Computed values

| Compound | Case | Functional | Remark | Transition level above valence band of amorphous InGaZnO4 (+4/+3) [eV] |
|---|---|---|---|---|
| V_O with 2 added H near the a-SiO2/a-InGaZnO4 interface | 2.2 Å into the amorphous InGaZnO4 from interface 1 | DFT (r2SCAN) | one site in one model; one charge is only metastable; the passivant doesn't stay bonded at the defect; includes a wider rearrangement of the stack; an unsure charge correction; the same calculation in HSE06 missed its lab check | 3.04 |